PBEsol run on substitutional Ta at the Al site of the Σ5 (310)[001] symmetric tilt grain boundary in CsCl-type RhAl, A = 0.84 nm² per solute (remark: not checked against measurements) finished: Δ(2γ_int) per solute atom in the Rice-Wang model, solute in the as-cleaved position (negative = embrittling) = 0.49 eV
BEEF-vdW on rev-vdW-DF2 geometries run on bare Al(111) surface, ordered monolayer of the phosphonic acid C12H11O3P (R-PO(OH)2 → RPO3H* + ½ H2, R = biphenyl-4-yl), coverage 3.63 molecules nm⁻², 1 per surface cell (remark: not checked against measurements; a thicker slab binds a little more weakly) finished: average reaction energy per adsorbate (uncoated surface and gas as reference, negative = favourable) = -2.81 eV
LAK on r²SCAN geometries run on amorphous In-Ga-Zn oxide (In:Ga:Zn = 4:1:1), O atom (bonded to 2 In and 1 Ga; 2.87 Å from the defect) at interstitial H (charge +1; as a hydroxyl; nearest metals In at 2.5 Å, In at 2.5 Å, In at 2.8 Å, In at 3.0 Å and In at 3.3 Å) (remark: such values missed their lab check; a learned potential made the glass) finished: ¹⁷O quadrupolar coupling constant C_Q = 3.97 MHz
HSE06 run on sapphire (Al2O3), substitutional La on the Al site, M_tot = 1 μ_B at q = +1, M_tot = 0 μ_B at q = 0 (remark: the carrier changes its orbital on the way; from an extrapolated curve; such barriers missed their lab check, and real ones can be far lower) finished: classical hole capture barrier at charge 0 from the configuration coordinate diagram = 0.02 eV
r²SCAN+rVV10//rev-vdW-DF2 run on dissociation of adsorbed Al(CH3)2F into Al(CH3)2* and F* on Al-terminated ZrAl3(110) (D0₂₃ structure) (remark: this method puts whole depositions too far uphill) finished: reaction energy at infinite separation of the adsorbed species = 0.33 eV
HSE06 on r²SCAN geometries run on non-crystalline In-Zn oxide of metal composition In:Zn = 1:2, In atom (bonded to 6 O; 2.72 Å from the defect) at interstitial H (charge +1; as a hydroxyl; nearest metals Zn at 2.3 Å, Zn at 2.4 Å, In at 2.5 Å, Zn at 2.5 Å and Zn at 2.6 Å) (remark: such values missed their lab check, which had only other elements; a learned potential made the glass) finished: ¹¹⁵In nuclear quadrupole coupling constant (C_Q) = -96 MHz
HSE06 ΔSCF on r²SCAN+rVV10 geometries run on clean (111) facet of bixbyite-structured Y2O3, C atom (in C2H5S; bonded to 2 H, C and S) of reacted EtSH (split into C2H5S (on Y) and H (on O)), θ = 0.52 nm⁻² (remark: its lab check passed, but had no case like this; other products may be lower) finished: C 1s binding energy (referenced to the vacuum level of the adsorbate-free surface, calibrated to one measured line) = 290.22 eV
rev-vdW-DF2//r²SCAN+rVV10 run on initially bare Nb(110), after adsorbing 1.1 I per nm², reaction 1/2 I2(g) → I(surface), 0.92 nm² cell (remark: r2SCAN+rVV10 missed its lab check) finished: average ΔE of reaction over the coverage range from zero to the present coverage = -2.93 eV
LAK ΔSCF on r²SCAN geometries run on non-crystalline In-Zn oxide of metal composition In:Zn = 5:1, In atom (with a share of the trapped electrons; neighbours O at 2.10, 2.17 and 2.23 Å; nearest metal Zn at 2.71 Å; 3.84 Å from the defect) at interstitial H (charge -1; as a hydroxyl; nearest metals Zn at 2.4 Å, Zn at 2.4 Å, Zn at 2.5 Å, In at 2.5 Å and In at 3.1 Å) (remark: not checked against measurements; a learned potential made the glass; metals trap two of the electrons, and in HSE06 such forms are almost never as stable as charge +1; includes a lasting rearrangement of the glass; without the cell's charged background, about 0.2 eV higher per unit of positive charge) finished: In 3d chemical shift in binding energy, referenced to the average of all In sites in the defect-free film = -0.08 eV
HISS run on Cl occupying the oxygen site in a-InGaZnO4, O site originally coordinated by two Ga at 1.83 and 1.85 Å and one Zn at 1.96 Å (remark: a learned potential made the glass; not checked against measurements; one site in one model) finished: Fermi level, counted upwards from the conduction band minimum, at which the ion takes two electrons and parts into a neutral O vacancy and a distant ion (charge +1) = 0.25 eV
RPBE ΔSCF on r²SCAN+rVV10 geometries run on bare C54-TiSi2(001), surface Ti atom (bonded to 7 Si, and to 5 C of the adsorbate; 0.4 Å above the adsorbate-free surface's top heavy atom) beside reacted TiCp(NMe2)3 (split into C6H18N3Ti (on Si and Ti) and C5H5 (on Ti)), coverage 0.64 per nm² (remark: its lab check passed, but had no case like this; the thin slab distorts; the surface is metastable, as it has a lower form; its calibration, in a metal, may not carry over; other products may be lower) finished: Ti 2p3/2 BE (vs. EF, one-point calibration to experiment) = 454.24 eV
rev-vdW-DF2//r²SCAN+rVV10 run on initially pristine NbN (100), with 10.3 N per nm² replaced by O, reaction N(surface) + 1/2 O2(g) → O(surface) + 1/2 N2(g), lateral cell area of 0.78 nm² (remark: not checked against measurements; a rebuilt layer, which a real surface needn't reach) finished: average ΔE of reaction over the coverage range from zero to the present coverage = -1.90 eV